We ran r2SCAN on the (010) surface of LaPd (space group Cmcm) and found that its vacuum work function is 2.5 eV. When the (20-21) Ti2Hf surface (space group P6/mmm) is calculated with r2SCAN, the vacuum work function is 3.3 eV.